First-principles data

Q: What does r²SCAN give for Co on Ca's site in CaF2 (Fm-3m) (remark: this charge state isn't settled)?
A: The nearest-neighbor Co-F distance (charge state -3) is 2.48 Å and the off-center displacement of Co (charge state -3) is 1.03 Å.